CsCu3S2 in P-3m1, temperature: 300 / PET-MAD, anharmonic (SCPH), on a structure that the potential relaxed and DFT didn't / lattice anharmonicity σ at 300 K (SCPH with a machine-learned force field, zero-point effects omitted) 0.29
GeB5O7F3 in Cc, no. 9, temperature: 300 / PET-MAD, anharmonic (SCPH), on a structure that the potential relaxed and DFT didn't / lattice anharmonicity σ at 300 K (SCPH with a machine-learned force field, zero-point effects omitted) 0.22